Computed values

dried non-crystalline SiO₂ with strained, surface-exposed Si and an areal density of 1.4 free OH per nm², band of the bend of OH bonded to Si (mixed with the Si-O stretch of OH bonded to Si; motion of the slab's own bonds; the higher in wavenumber of 2 such; one mode per cell), lateral cell size 1.5 nm²
functional: rev-vdW-DF2
remark: not checked against measurements; one small patch, and a learned potential made the glass
infrared intensity (per cell, field normal to the surface): 97 km/mol

otherwise H-terminated Si(001)-2×1, band of the twist of BH2 bonded to Ge and Si (one mode per cell) at the reacting site after the step BH3(g) → BH2* + H* (at the two atoms of one dimer (bare Si and bare Ge)), lateral cell size 2.4 nm²
functional: r2SCAN+rVV10
remark: not checked against measurements; this method's intensities are noisy on Si and Ge, and weak ones by twofold or more; the product may have lower forms
infrared intensity (per cell, field normal to the surface): 0.1 km/mol